According to r²SCAN+rVV10, hexagonal CaY2Te3 (No. 194) has a width of the photon-energy interval showing hyperbolic behaviour of 0.00 eV, a CIE 1976 a,b chroma of 15, a perceptual lightness L* of 45, a colour coordinate a* of 13, a CIE 1976 colour parameter b* of -8 and a minimum plasma energy over polarizations of 2.93 eV. At the r2SCAN level, Y5Ga3 (C2/m) shows a width of the photon-energy interval showing hyperbolic behaviour of 0.00 eV, a CIE 1976 a,b chroma of 2, a perceptual lightness L* of 74, a colour coordinate a* of 2, a CIE 1976 colour parameter b* of 0.00 and a minimum plasma energy over polarizations of 1.14 eV. At the r2SCAN level, orthorhombic LiCaCd (No. 62) shows a width of the photon-energy interval showing hyperbolic behaviour of 0.00 eV, a CIE 1976 a,b chroma of 2, a perceptual lightness L* of 92, a colour coordinate a* of -1, a CIE 1976 colour parameter b* of 2 and a minimum plasma energy over polarizations of 3.82 eV. At the r2SCAN level, tetragonal Mg2Pd (No. 139) shows a width of the photon-energy interval showing hyperbolic behaviour of 0.00 eV, a CIE 1976 a,b chroma of 10, a perceptual lightness L* of 79, a colour coordinate a* of 10, a CIE 1976 colour parameter b* of -2 and a minimum plasma energy over polarizations of 6.72 eV. At the r2SCAN level, cubic TaSe2 (No. 227) shows a width of the photon-energy interval showing hyperbolic behaviour of 0.00 eV, a CIE 1976 a,b chroma of 19, a perceptual lightness L* of 61, a colour coordinate a* of 1, a CIE 1976 colour parameter b* of 19 and a minimum plasma energy over polarizations of 3.71 eV. At the r²SCAN+rVV10 level, orthorhombic BaZn4As2 (No. 65) shows a width of the photon-energy interval showing hyperbolic behaviour of 0.29 eV, a CIE 1976 a,b chroma of 5, a perceptual lightness L* of 71, a colour coordinate a* of 1, a CIE 1976 colour parameter b* of -5 and a minimum plasma energy over polarizations of 3.04 eV. At the r2SCAN level, rhombohedral Y3Pd4 (No. 148) shows a width of the photon-energy interval showing hyperbolic behaviour of 0.00 eV, a CIE 1976 a,b chroma of 8, a perceptual lightness L* of 74, a colour coordinate a* of 6, a CIE 1976 colour parameter b* of 5 and a minimum plasma energy over polarizations of 2.86 eV. According to r²SCAN+rVV10, tetragonal YSb2Te (No. 129) has a width of the photon-energy interval showing hyperbolic behaviour of 0.29 eV, a CIE 1976 a,b chroma of 14, a perceptual lightness L* of 79, a colour coordinate a* of 11, a CIE 1976 colour parameter b* of 9 and a minimum plasma energy over polarizations of 1.58 eV. According to r2SCAN, Mg3Pt3SnGe2 (I-4m2) has a width of the photon-energy interval showing hyperbolic behaviour of 0.00 eV, a CIE 1976 a,b chroma of 35, a perceptual lightness L* of 90, a colour coordinate a* of -6, a CIE 1976 colour parameter b* of 34 and a minimum plasma energy over polarizations of 6.02 eV. According to r2SCAN, orthorhombic SrPtAl (No. 62) has a width of the photon-energy interval showing hyperbolic behaviour of 0.00 eV, a CIE 1976 a,b chroma of 4, a perceptual lightness L* of 76, a colour coordinate a* of 1, a CIE 1976 colour parameter b* of -3 and a minimum plasma energy over polarizations of 3.19 eV. According to r²SCAN+rVV10, C11b Zr2Cu has a width of the photon-energy interval showing hyperbolic behaviour of 0.00 eV, a perceptual lightness L* of 81, a minimum plasma energy over polarizations of 3.55 eV and a negative of the ratio of the real to the imaginary part of the permittivity at 633 nm of 0.00. At the r2SCAN level, hexagonal Mg6TiAlB4 (No. 187) shows a width of the photon-energy interval showing hyperbolic behaviour of 0.00 eV, a CIE 1976 a,b chroma of 2, a perceptual lightness L* of 91, a colour coordinate a* of 1, a CIE 1976 colour parameter b* of 1 and a minimum plasma energy over polarizations of 3.81 eV. According to r2SCAN, tetragonal CaIn2Sn (No. 123) has a width of the photon-energy interval showing hyperbolic behaviour of 0.00 eV, a CIE 1976 a,b chroma of 1, a perceptual lightness L* of 91, a colour coordinate a* of 1, a CIE 1976 colour parameter b* of 1 and a minimum plasma energy over polarizations of 7.60 eV. At the r2SCAN level, TiReTc (P-3m1) shows a width of the photon-energy interval showing hyperbolic behaviour of 0.00 eV, a CIE 1976 a,b chroma of 1, a perceptual lightness L* of 82, a colour coordinate a* of 0.00, a CIE 1976 colour parameter b* of 1 and a minimum plasma energy over polarizations of 4.89 eV. At the r2SCAN level, tetragonal NbPd3In2 (No. 123) shows a width of the photon-energy interval showing hyperbolic behaviour of 0.00 eV, a CIE 1976 a,b chroma of 4, a perceptual lightness L* of 75, a colour coordinate a* of -4, a CIE 1976 colour parameter b* of -1 and a minimum plasma energy over polarizations of 5.38 eV. At the r2SCAN level, cubic TiPt2Al3 (No. 224) shows a width of the photon-energy interval showing hyperbolic behaviour of 0.00 eV, a CIE 1976 a,b chroma of 5, a perceptual lightness L* of 73, a colour coordinate a* of -5, a CIE 1976 colour parameter b* of -2 and a minimum plasma energy over polarizations of 3.14 eV.